Q: What does r2SCAN+rVV10 give for an MFM capacitor at 0 V (ferroelectric: tetragonal P4mm PbTiO3 (001), both electrodes: Pt (001)) (17 cation planes thick, ending in TiO2, fcc Pt strained to fit the film, abrupt single-domain model, planes counted from the interface that the polarization points away from) (remark: not checked against measurements)?
A: The average cation charge from Bader analysis in cation layer 13 is 2.29 e, the average cation charge from Bader analysis in cation layer 14 is 1.43 e, the average cation charge from Bader analysis in cation layer 15 is 2.29 e, the average cation charge from Bader analysis in cation layer 16 is 1.43 e and the average cation charge from Bader analysis in cation layer 17 is 2.12 e.

Task: estimate the r2SCAN+rVV10 result for an MFM capacitor at 0 V (ferroelectric: tetragonal P4mm PbTiO3 (001), both electrodes: V (001)) (16 cation planes thick, ending in TiO2 below and PbO above, bcc V strained to fit the film, abrupt single-domain model, polarized toward the top interface, planes counted from the interface that the polarization points away from) (remark: not checked against measurements; the electrode is strained by up to 7.9%).
Answer: average cation charge from Bader analysis in cation layer 13 2.28 e, average cation charge from Bader analysis in cation layer 14 1.42 e, average cation charge from Bader analysis in cation layer 15 2.24 e and average cation charge from Bader analysis in cation layer 16 0.51 e

Task: estimate the r2SCAN+rVV10 result for an MFM capacitor at 0 V (ferroelectric: tetragonal P4mm BaTiO3 (001), both electrodes: Al (001)) (17 cation planes thick, ending in BaO, fcc Al strained to fit the film, abrupt single-domain model, planes counted from the interface that the polarization points away from) (remark: not checked against measurements; an electrode reconstructed).
Answer: average cation charge from Bader analysis in cation layer 13 1.56 e, average cation charge from Bader analysis in cation layer 14 2.25 e, average cation charge from Bader analysis in cation layer 15 1.56 e, average cation charge from Bader analysis in cation layer 16 2.22 e and average cation charge from Bader analysis in cation layer 17 1.48 e

Q: What does r2SCAN+rVV10 give for a short-circuited metal-ferroelectric-metal capacitor of P4mm KNbO3(001) with LaO-terminated LaNiO3(001) as the metal (17 cation planes thick, ending in NbO2, cubic perovskite LaNiO3 strained to fit the film, abrupt single-domain model, planes counted from the interface that the polarization points away from) (remark: not checked against measurements)?
A: The average cation charge from Bader analysis in cation layer 13 is 2.82 e, the average cation charge from Bader analysis in cation layer 14 is 0.83 e, the average cation charge from Bader analysis in cation layer 15 is 2.84 e, the average cation charge from Bader analysis in cation layer 16 is 0.83 e and the average cation charge from Bader analysis in cation layer 17 is 2.78 e.

Q: What does r2SCAN+rVV10 give for an MFM capacitor at 0 V (ferroelectric: tetragonal P4mm BaTiO3 (001), both electrodes: Rh (001)) (17 cation planes thick, ending in BaO, fcc Rh strained to fit the film, abrupt single-domain model, planes counted from the interface that the polarization points away from) (remark: not checked against measurements)?
A: The average cation charge from Bader analysis in cation layer 13 is 1.56 e, the average cation charge from Bader analysis in cation layer 14 is 2.28 e, the average cation charge from Bader analysis in cation layer 15 is 1.57 e, the average cation charge from Bader analysis in cation layer 16 is 2.27 e and the average cation charge from Bader analysis in cation layer 17 is 1.52 e.

Task: estimate the r2SCAN+rVV10 result for an MFM capacitor at 0 V (ferroelectric: tetragonal P4mm BaTiO3 (001), both electrodes: V (001)) (17 cation planes thick, ending in BaO, bcc V strained to fit the film, abrupt single-domain model, polarity named as it started, planes counted from the interface that the polarization points away from) (remark: not checked against measurements; the electrode is strained by up to 5.9%; the film lost most of its polarization as it relaxed).
Answer: average cation charge from Bader analysis in cation layer 13 1.56 e, average cation charge from Bader analysis in cation layer 14 2.25 e, average cation charge from Bader analysis in cation layer 15 1.56 e, average cation charge from Bader analysis in cation layer 16 2.21 e and average cation charge from Bader analysis in cation layer 17 1.43 e

Task: estimate the r2SCAN+rVV10 result for a short-circuited metal-ferroelectric-metal capacitor of P4mm KNbO3(001) with IrO2-terminated SrIrO3(001) as the metal (17 cation planes thick, ending in KO, cubic perovskite SrIrO3 strained to fit the film, abrupt single-domain model, planes counted from the interface that the polarization points away from) (remark: not checked against measurements).
Answer: average cation charge from Bader analysis in cation layer 13 0.83 e, average cation charge from Bader analysis in cation layer 14 2.87 e, average cation charge from Bader analysis in cation layer 15 0.83 e, average cation charge from Bader analysis in cation layer 16 2.84 e and average cation charge from Bader analysis in cation layer 17 0.84 e

Task: estimate the r2SCAN+rVV10 result for an MFM capacitor at 0 V (ferroelectric: tetragonal P4mm BaTiO3 (001), both electrodes: Pd (001)) (16 cation planes thick, ending in TiO2 below and BaO above, fcc Pd strained to fit the film, abrupt single-domain model, polarized toward the top interface, reached by spontaneous reversal from the opposite polarity, planes counted from the interface that the polarization points away from) (remark: not checked against measurements).
Answer: average cation charge from Bader analysis in cation layer 13 2.28 e, average cation charge from Bader analysis in cation layer 14 1.57 e, average cation charge from Bader analysis in cation layer 15 2.27 e and average cation charge from Bader analysis in cation layer 16 1.51 e

Q: What does r2SCAN+rVV10 give for a short-circuited metal-ferroelectric-metal capacitor of P4mm BaTiO3(001) with RuO2-terminated SrRuO3(001) as the metal (13 cation planes thick, ending in BaO, cubic perovskite SrRuO3 strained to fit the film, abrupt single-domain model, planes counted from the interface that the polarization points away from) (remark: not checked against measurements)?
A: The average cation charge from Bader analysis in cation layer 13 is 1.57 e.